Computed values

In-Ga-Zn oxide (amorphous, 1:4:1 metal atomic ratio), Ga atom (bonded to 4 O; 3.28 Å from the defect) at an O vacancy (charge 0; the missing O was bonded to 1 In, 1 Ga and 1 Zn; nearest metals Ga at 1.5 Å, In at 1.8 Å, Zn at 2.5 Å, Ga at 3.3 Å and Ga at 3.5 Å) by HSE06 on r²SCAN geometries (remark: such values missed their lab check; a learned potential made the glass) -> C_Q(⁷¹Ga) -20.5 MHz
amorphous Ga-Zn-O with Ga:Zn = 2:1, Ga atom (bonded to 4 O at 1.79 to 1.99 Å), defect-free quenched configuration #4 by r2SCAN (remark: such values missed their lab check; a learned potential made the glass) -> C_Q(⁷¹Ga) -31.1 MHz, quadrupolar asymmetry 0.81
glassy Ga2O3, Ga atom (bonded to 4 O at 1.83 to 1.88 Å), defect-free quenched configuration #8 by r2SCAN (remark: such values missed their lab check; a learned potential made the glass) -> C_Q(⁷¹Ga) -13.2 MHz, quadrupolar asymmetry 0.67
In-Ga-Zn oxide (amorphous, 3:2:1 metal atomic ratio), Ga atom (bonded to 5 O; 2.69 Å from the defect) at an O vacancy holding one H (charge +1; as H on metal; the missing O was bonded to 2 In, 1 Ga and 1 Zn; nearest metals In at 2.0 Å, In at 2.1 Å, Ga at 2.7 Å, Zn at 2.9 Å and Zn at 3.0 Å) by LAK on r²SCAN geometries (remark: such values missed their lab check; a learned potential made the glass) -> C_Q(⁷¹Ga) -18.7 MHz